Computed values

Formula & Space group & System & Method & Result \\
\hline
Ga5NAs4 (100) surface & Imm2 & 3.8 Å thick & BEEF-vdW & VBM depth below vacuum 5.73 eV \\
Ag2CuAsO4 & P1 & - & MACE-MPA-0 (machine-learned potential) & incompressibility 58 GPa \\
Ba2Au3InGa4 & P-4m2 & point defect Ga_Au^× (4-fold site), 30-atom simulation cell & HSE06 & DOS near EF (about ±0.4 eV) 0.400 states/eV per atom \\
D03 Ta3W & Fm-3m & (110) surface, 9.2 Å film & r²SCAN & E_vac − EF 4.82 eV \\